{"compound": "La4CuFe3O12", "space_group": "#2", "method": "PBE+U", "energy of formation [eV/atom]": -2.6}
{"compound": "PbBe(OH)4", "space_group": "#5", "method": "r2SCAN+rVV10", "net moment [μB/atom]": 0.0}
{"compound": "RbPF6 (rubidium hexafluorophosphate)", "space_group": "#225", "method": "hybrid DFT (HSE06)", "calculated least direct gap [eV]": 9.31}
{"compound": "Sr3Ga2O5Cl2", "space_group": "#139", "method": "DFT (r2SCAN)", "energy of formation [eV/atom]": -2.7}
{"compound": "LaCuOS (lanthanum copper oxysulfide)", "space_group": "#129", "method": "DFT (r2SCAN)", "electronic permittivity by r2SCAN": 6.70}
{"compound": "HfCo2PH", "space_group": "#63", "method": "DFT (r2SCAN)", "bulk modulus [GPa]": 227}
{"compound": "NiGaF6", "space_group": "#148", "method": "r2SCAN+U", "volume [Å³/atom]": 11}
{"compound": "Cr3GeN", "space_group": "#113", "method": "DFT (r2SCAN)", "largest atomic moment [μB]": 2.51, "magnetisation [T]": 0.00, "size of the spin polarisation at Fermi level [%]": 0.0}
{"compound": "TlWSe2Br", "space_group": "#29", "method": "hybrid DFT (HSE06)", "calculated least direct gap [eV]": 1.90}
{"compound": "NaLi2TaO4", "space_group": "#31", "method": "hybrid DFT (HSE06)", "calculated band gap [eV]": 6.3}
{"compound": "LiTaNi2Sb2", "space_group": "#160", "method": "DFT (PBEsol)", "energy of formation [eV/atom]": -0.4}
{"compound": "SrZrO3 (strontium zirconate)", "space_group": "#127", "method": "G0W0@r2SCAN", "least direct gap by G0W0 from r2SCAN [eV]": 5.65, "excess of the least direct gap over the band gap by G0W0 from r2SCAN [eV]": 0.21}
{"compound": "Sc2Sn3I8Br4", "space_group": "P2", "method": "r2SCAN+rVV10", "volume [Å³/atom]": 39}
{"compound": "Ba2Rh9Cd2In6", "space_group": "#166", "method": "DFT (r2SCAN)", "bulk modulus [GPa]": 116}
{"compound": "HfTaTeI7", "space_group": "P-1", "method": "r2SCAN+D4", "energy of formation [eV/atom]": -0.7}
{"compound": "HfCoAs", "space_group": "#62", "method": "DFT (r2SCAN)", "net moment [μB/atom]": 0.0}
{"compound": "Cs2KAs", "space_group": "#194", "method": "DFT (PBE)", "volume [Å³/atom]": 46}
{"compound": "shandite-type Ni3Tl2S2", "method": "DFT (r2SCAN)", "energy of formation [eV/atom]": -0.3}
{"compound": "Mn3Cr2O8", "space_group": "C2/m", "method": "DFT (r2SCAN)", "volume [Å³/atom]": 10}
{"compound": "Ba2Cu4Zr3S10", "space_group": "#12", "method": "DFT (PBEsol)", "volume [Å³/atom]": 21}
{"compound": "scheelite strontium tungstate", "method": "G0W0@r2SCAN, before the exciton", "calculated band gap by G0W0, before the exciton [eV]": 7.08}
{"compound": "TbSF", "space_group": "#129", "method": "DFT (PBE)", "energy of formation [eV/atom]": -3.0}
{"compound": "MgSiPoTe4", "space_group": "#82", "method": "hybrid DFT (HSE06)", "calculated band gap [eV]": 1.8}
{"compound": "Fe3Se4 (triiron tetraselenide)", "space_group": "#12", "method": "DFT (r2SCAN)", "energy of formation [eV/atom]": -0.3, "observed": "formation enthalpy = -50.7 kcal/mol (298 K)"}
{"compound": "K2HgPdF6", "space_group": "Fm-3m", "method": "DFT (r2SCAN)", "volume [Å³/atom]": 17}
{"compound": "Mg2OsH4", "space_group": "#63", "method": "r2SCAN+rVV10", "energy of formation [eV/atom]": -0.4}
{"compound": "GdCuGe", "space_group": "#187", "system": "element: H", "method": "the filling of voids (a learned potential's choice of filling)", "H atoms taken up per formula unit": 1}
{"compound": "NaMnF5", "space_group": "P21", "method": "r2SCAN+U", "calculated least direct gap [eV]": 3.02}
{"compound": "LiVMoCl6", "space_group": "P312", "method": "r2SCAN+U", "largest atomic moment [μB]": 2.49, "magnetisation [T]": 0.33}
{"compound": "Sr2CoIrO6", "space_group": "P-1", "method": "r2SCAN+U", "energy of formation [eV/atom]": -2.0}
{"compound": "RbMnF4", "space_group": "#3", "method": "DFT (PBE)", "energy of formation [eV/atom]": -2.6}
{"compound": "LiEuF3", "space_group": "#167", "method": "DFT (PBEsol)", "PBEsol gap of the bands other than f, at the valence in the Hubbard-I limit [eV]": 7.4}